First-principles data

compound  space group  case  method  remark  result  lab value
Sn₂RbKO₃  R3̄m, No. 166  neutral V_{Sn}, 28-atom cell, μ_i = μ_i(pure element)  r2SCAN  doubtful: it includes the strain energy of another functional's geometry  defect formation energy 4.51 eV  -
(110) Pb₄PtRh surface  Cmme, No. 67  d_slab = 5.1 Å  PET-OMAD-S (machine-learned potential)  -  surface energy 0.62 J/m²  -
SiO₂  P2₁3, No. 198  neutral V_{Si} (site 1 of 2), 24-atom simulation cell, Si-rich chemical potentials  PBE  -  defect formation energy 16.02 eV  -
Mo₃Se₄S₂  -  sheet  PBE  -  ionization potential 5.47 eV  -
(100) Si₂CN₄ surface  Aea2, No. 41  d_slab = 13.8 Å  PBE  -  electron affinity 2.80 eV  -
GaAl₃N₂As₂  Fmm2, No. 42  -  WC  -  density of states within about 0.4 eV of the Fermi level 0.160 states/eV per atom  -
Al  Fm3̄m, No. 225  neutral Cᵢ, 36-atom cell, μ_i = μ_i(pure element)  PBEsol  doubtful  defect formation energy 1.37 eV  -
Ga2AsCl  Pmn21  (100) surface, 8.0 Å film  LDA  doubtful: it includes the strain energy of another functional's geometry  surface energy 0.35 J/m²  -
(110) zircon-type BNbO₄ surface  -  d_slab = 8.7 Å  PBE  doubtful: it includes the strain energy of another functional's geometry  surface energy 1.12 J/m²  -
(112̄0) Al₂InScN₄ surface  R3̄m, No. 166  d_slab = 7.7 Å  PBE  -  surface energy 2.17 J/m²  -
WMo  Imma  (001) surface, 9.0 Å film  PBEsol  doubtful: it includes the strain energy of another functional's geometry  surface energy 3.41 J/m²  -
TiSi  Cmmm  under +1.2% of biaxial strain in the (100) plane  PBE  -  density of states within about 0.4 eV of the Fermi level 0.604 states/eV per atom  -
Al₂CoRu  Fm3̄m, No. 225  -  WC  doubtful  density of states within about 0.4 eV of the Fermi level 0.512 states/eV per atom  -
NbTa₃N₄O₄  P1, No. 1  -  LAK  doubtful  hole mass (harmonic mean over directions) 1.278 m_e  -
CuZn2As2O8  P-1  -  PBE+D3(BJ)  -  largest spin moment on one atom 0.704 μB  -
(100) Al₂Sc₃N₅ surface  C2/m, No. 12  d_slab = 13.9 Å  PBE  -  ionization potential 4.50 eV  -
Al₄NiRhRu₂  R3̄m, No. 166  neutral Rh_{Ru}, 32-atom cell, μ_i = μ_i(pure element)  PET-OMat-S (machine-learned potential)  -  defect formation energy -0.69 eV  -
Mo₃TaN₄  -  (10-10) film, thickness ~7 Å, P replacing the outermost N atoms  r²SCAN+D3(BJ)+SOC  -  work function 5.06 eV  -
Al₂PAs  Pm, No. 6  neutral V_{Al} (site 2 of 6), 24-atom cell, μ_i = μ_i(pure element)  PBEsol  doubtful: the cell, or its vacuum, may be too small for this result  defect formation energy 3.38 eV  -
Sn₂PbBaF₈  C2/m, No. 12  sheet, 1 layer thick  rev-vdW-DF2  -  energy of formation -2.74 eV per atom  -
tetragonal WSi₂  I4/mmm, No. 139  Ta_{W}, 1-in-9 replacement  PBEsol  -  density of states within about 0.4 eV of the Fermi level 0.172 states/eV per atom  -
IrO2  P42/mnm  -  PBE  -  density of states within about 0.2 eV of the Fermi level 0.483 states/eV per atom  -
rock-salt TiN  Fm-3m  (110) surface, 6.0 Å film  LDA  -  surface energy 3.38 J/m²  -
TiHfBr₈  P2, No. 3  -  PET-MAD-S 1.6+D3(BJ) (machine-learned potential)  -  shear modulus (Hill average) 7.81 GPa; Young's modulus (Hill average) 19.53 GPa; highest zone-centre vibration of the computed cell 343.3 cm⁻¹  -
(112̄0) Si₃CGe₂ surface  P3m1, No. 156  d_slab = 7.3 Å  PBEsol  -  surface energy 0.71 J/m²  -
Zn₄Se₂STe  Pm, No. 6  neutral Sᵢ, 32-atom cell, μ_i = μ_i(pure element)  PBEsol  -  defect formation energy 1.30 eV  -
calcite CaCO₃  -  -  PBE+D3  -  hole mass (harmonic mean over directions) 2.594 m_e  -
WMoPb₂O₈  I4̄, No. 82  -  PBEsol  -  hole mass (harmonic mean over directions) 1.366 m_e; shear modulus (Hill average) 26.02 GPa; Young's modulus (Hill average) 69.93 GPa; highest zone-centre vibration of the computed cell 896.4 cm⁻¹; energy of mixing from PbMoO4 and PbWO4 in the I41/a structure 0.192 meV/atom; Poisson's ratio (Hill average) 0.344  -
InPd  P4/mmm, No. 123  Hg_{In}, 12.5% Hg-doped, under +1% (001) epitaxial strain  PBE  -  density of states within about 0.4 eV of the Fermi level 0.392 states/eV per atom  -
beta-MgCl₂  P3̄m1, No. 164  -  PW91  -  calculated band gap 5.58 eV  MgCl2 (R-3m): band gap 9.2 eV
CuAu₃  Cmmm, No. 65  Pt_{Cu}, 12.5% Pt-doped  PBEsol  -  lattice constant a 5.713 Å; lattice constant b 11.37 Å; lattice constant c 3.960 Å; mean distance from the doped site to its 12 nearest neighbours 2.844 Å; change in volume per atom 0.604 %  -
(100) Ag₂NaSbS₄ surface  I4̄2m, No. 121  d_slab = 12.1 Å  LDA  -  surface energy 0.43 J/m²  -